| crystal | system | method | on-site force constant of Fe (softest direction) [eV/Å²] | on-site force constant of Fe (intermediate direction) [eV/Å²] | on-site force constant of Fe (stiffest direction) [eV/Å²] |
|---|---|---|---|---|---|
| α-Al2O3 | iron in an interstitial position (Fe_i), net charge: +1, number of unpaired electrons: 3 | r2SCAN | 15.2 | 15.6 | 26.0 |